Simulation summary

Compound	Symmetry	Method	Mean electron effective mass [m_e]
Br6FrTl5	C2/m	r²SCAN+rVV10	0.53
C8H14CoO12	P-1	r²SCAN+U+rVV10	3.80
GaI3Li	P21/m	r²SCAN+rVV10	1.40
In3K3O8Pd	R-3m	r²SCAN	1.10
C11H12N2O2	P-1	r²SCAN+rVV10	5.40
Sn3As2S6	P-3	r²SCAN+rVV10	0.53
Br6NpPbTl	Cc	r²SCAN+rVV10	27.00
MnNa2O4Tl	P2/m	r²SCAN+U	1.70
CoF6LiNa2	I4/m	r²SCAN+U	7.70
Cu2Te4TiTl2	C222	r²SCAN+rVV10	0.60
Ba2FeS3	Pnma	r²SCAN+rVV10	15.00
half-Heusler NiSbSc	-	r²SCAN	0.77
BeBr4LiRb	P21/m	r²SCAN+rVV10	0.35
CuCrHfS4	Imma	r²SCAN	0.36
BMg3N3	P63/m	r²SCAN	0.34
cubic perovskite CsF3Mg	-	r²SCAN	0.45
BiMnO3	P21/c	r²SCAN+U	1.10
YBiOS2	P4/nmm	r²SCAN+rVV10	0.20
V2O5	Pnma	r²SCAN+rVV10	3.60
C10H23N2O2PS2	P-1	r²SCAN+rVV10	9.60
HgNpO6Sr2	C2/m	r²SCAN	1.80
Cu2Li7N3	R-3m	r²SCAN	0.24
AsCaO3	P-1	r²SCAN	2.40
C14H9Cl2NO	P21	r²SCAN+rVV10	4.80